{"formula": "In_n cluster (n = 2) on silylated α-cristobalite SiO2(101) (OSiMe3 coverage 2.4 nm⁻², OH coverage 2.4 nm⁻²)", "case": "lowest form found, unreacted with the surface", "xc": "rev-vdW-DF2", "remark": "the same calculation in r2SCAN+rVV10 missed its lab check; an atom lies within the surface; may include a change of the surface itself; includes the cost of raising sunken adatoms to the surface; the flat form isn't level", "cluster binding energy per atom vs. separated adatoms on the surface (positive = bound) [eV]": 0.33, "detachment energy of one atom to an isolated adatom [eV]": 0.67}
{"formula": "ZnMe2 adsorbed on bare monoclinic HfO2(-111)", "case": "coverage 0.76 per nm², intact", "xc": "r2SCAN+rVV10", "deformation energy of the substrate [eV]": 0.30, "adsorbate deformation energy [eV]": 0.58, "interaction energy of the deformed adsorbate and surface [eV]": -2.15, "change in nonlocal dispersion energy on adsorption [eV]": -0.40}